Calculated properties

We ran MACE-MPA-0 (machine-learned potential) on TaVCr2W2Mo2 [P-4m2] and found that its energy of mixing from TaVW4Mo2 and TaVCr4Mo2 in the P-4m2 structure is 28.86 meV/atom.